DFT results

compound  space group  case  method  remark  magnetic moment [μ_B/atom]  experiment
orthorhombic CoFe  Cmmm, No. 65  -  RPBE  -  2.23  CoFe (CuZn type, Pm-3m): saturation moment per atom = 2.35 μB (0 K, ordered state)
FeAl  Pm-3m  (110) surface, 8.0 Å film  DFT (PBEsol)  -  0.70  -
CoCu  P-6m2  -  RPBE  -  0.80  -
tetragonal AgAl<sub>2</sub>Co  P4mm, No. 99  -  DFT (PBE)  -  0.19  -
CoMnCTe  Pmn21  (100) surface, 8.8 Å film  r2SCAN meta-GGA  -  0.62  -
CrPCl  P3m1  sheet, 2 layers  HSE06 hybrid DFT  -  0.67  -
CrNi3  P-6m2  (11-20) surface, 6.2 Å film  DFT (PBEsol)  doubtful  0.30  -
rhombohedral Bi<sub>2</sub>MnTe<sub>4</sub>  R-3m, No. 166  freestanding sheet, 1L nanosheet  vdW-DF-cx  -  0.71  -
FeTe2  -  (010) film, about 9 Å thick, with Se for the outermost Te  DFT-LDA  -  0.29  -
orthorhombic Ge<sub>3</sub>Mn<sub>2</sub>NiPd<sub>3</sub>  Amm2, No. 38  -  r2SCAN meta-GGA  -  0.81  -
Fe<sub>3</sub>Sn  -  film with its surfaces parallel to the (0001) planes, around 8 angstroms thick, outermost tin swapped out for rhenium  r2SCAN meta-GGA  doubtful  1.61  -
tetragonal Eu<sub>2</sub>STe  P4/mmm, No. 123  -  DFT (PBE)  -  3.49  -
V2MnCo  P4/mmm  (110) surface, 8.1 Å film  r2SCAN meta-GGA  doubtful  0.19  -
rhombohedral CdMnSeTe (11-20)  R3m, No. 160  slab thickness = 8.7 Å  DFT (PBEsol)  not the ground state  1.25  -
orthorhombic BCoFe  Fmmm, No. 69  -  DFT (PBE)  -  0.92  -
orthorhombic FeMnNiPt<sub>5</sub>  Immm, No. 71  -  DFT (PBEsol)  -  1.14  -
cubic GdN (001)  Fm-3m, No. 225  slab thickness = 7.3 Å  DFT-LDA  -  3.50  -
MnPd4Zn  P21/m  (010) surface, 4.1 Å film  DFT-LDA  not the ground state  0.81  -
L12 Fe<sub>3</sub>Pd  Pm-3m, No. 221  -  DFT (PBEsol)  -  2.09  -
ScFeCl6  R3  sheet, 1 layer  DFT (PBEsol)  -  0.62  -
orthorhombic B<sub>2</sub>Fe<sub>3</sub>Ni (110)  Fmm2, No. 42  slab thickness = 5.4 Å  DFT (PBEsol)  -  1.14  -
rutile VO2  P42/mnm  (001) surface, 7.0 Å film  r2SCAN meta-GGA  -  0.20  -
Fe2PtNi  Pmmm  (110) surface, 8.5 Å film  DFT (PBEsol)  -  1.66  -
tetragonal Ni<sub>2</sub>Pd (101)  I4/mmm, No. 139  slab thickness = 12.9 Å  DFT (PBE)  -  0.58  -
cubic MnS<sub>2</sub> (001)  Pa-3, No. 205  slab thickness = 5.4 Å  r2SCAN meta-GGA  -  1.00  -
orthorhombic CoMnNiPt  Pmm2, No. 25  -  DFT (PBEsol)  -  1.50  -
alpha-C<sub>2</sub>Gd (110)  -  slab thickness = 7.8 Å  r²SCAN+rVV10  not the ground state  2.36  -
CoPt  -  film with its surfaces parallel to the (11-20) planes, ~8 Å slab cut parallel to {110} of the cubic parent structure, with Ir occupying the outermost Co sites  DFT (PBEsol)  -  0.91  -
monoclinic HfSe<sub>4</sub>V  P2/m, No. 10  -  PBE+D3(BJ)  -  0.19  -
cubic Co (001)  Fd-3m, No. 227  slab thickness = 6.0 Å  DFT (PBE)  -  1.79  -
orthorhombic CoRh (100)  Pmmn, No. 59  slab thickness = 5.2 Å  optB88-vdW  -  1.20  -
orthorhombic Se<sub>4</sub>TaV (010)  Cmmm, No. 65  slab thickness = 8.9 Å  DFT (PBE)  -  0.30  -